At the r²SCAN level, the neutral oxygen vacancy (VO) in cubic Ni2AlO4 in Fd-3m, cubic (O-rich conditions) shows a ΔEf of 3.0 eV.
At the r²SCAN level, trigonal Sc3Zr6C8 in P3m1, trigonal shows a formation energy of -0.9 eV per atom.
According to r2SCAN+rVV10, monoclinic Cs2RbIn2AlSe6 in C2, monoclinic has a calculated band gap of 2.0 eV.
At the HSE level, orthorhombic LiBa3LaTeO8 in Cmcm, orthorhombic shows a calculated Eg^dir of 4.34 eV.
According to RPBE, the (011) surface of orthorhombic PtSi in Pnma (slab: large) has a DFT-RPBE adsorption energy E_ads of O of -0.25 eV, an adsorption energy of CO calculated with the RPBE functional of -0.40 eV and a RPBE-calculated ΔE_ads(O) − ΔE_ads(CO) of 0.15 eV.
In the lab, InCl (Cmcm) shows a density of 4.18 g/cm³ (red, 298 K). In the lab, InCl (P213) shows a cohesive energy of 2.95 eV per atom. According to r²SCAN, orthorhombic InCl in Cmcm, orthorhombic has a ρ_calc of 4.23 g/cm^3, an energy above the convex hull of competing phases of 0 meV atom⁻¹ and a crystal binding energy relative to isolated atoms of 2.82 eV per atom.
According to r2SCAN+U, orthorhombic SrCr2O4 in Pmmn, orthorhombic has a shear modulus G of 63 GPa and a Young's modulus of 164 GPa.
According to r²SCAN, Ru2O5 in P42/mnm has a formation energy of -0.9 eV per atom.
At the r²SCAN level, the (100) surface of MgZnSnIrSbO8 in P21 shows a γ_surf of 0.5 J m-2.
At the r²SCAN level, orthorhombic W7Re2B4C7 in Pmm2, orthorhombic shows a magnetization M of 0.0 μB/atom.
At the r²SCAN level, triclinic NaMo2O5 in P-1, triclinic shows a cell volume per atom of 12 Å³/atom.
At the r2SCAN+rVV10 level, TaNb5O8(PO4)4F2 in P21/c shows a ρ_calc of 3.84 g/cm^3, an energy above the convex hull of competing phases of 29 meV atom⁻¹ and a crystal binding energy relative to isolated atoms of 6.32 eV per atom.
According to the study of a defect in HSE06 (with r2SCAN's lattice and size correction), a zirconium-on-lanthanum substitution (ZrLa) in monazite-type LaAsO4 in P21/c, monoclinic has a Zr donor level below the conduction band minimum (HSE06) of 2.36 eV, a defect acceptor ionization energy EA − EV calculated with HSE06 of 4.08 eV and a HSE06 energy separation between the deepest defect level and the nearest band edge of 2.36 eV.
At the HSE level, monoclinic K2Ge2O5 in P21/c, monoclinic shows a calculated Eg^dir of 4.94 eV, a bandgap calculated with spin–orbit coupling (SOC) of 4.94 eV, a ρ_calc of 3.12 g/cm^3 and an energy above the convex hull of competing phases of 6 meV atom⁻¹.
According to r²SCAN, HgZn2BeTe4 in I-42m has a donor level depth EC − ED (hydrogenic model) of 13.3 meV, an orbit radius of a donor electron in the hydrogenic model of 43.4 angstrom and an ε_static (point-charge screening) of 12.5.
At the DFT-LDA level, hexagonal Ta3V2Si3B in P63/mcm, hexagonal shows a magnetization M of 0.0 μB/atom.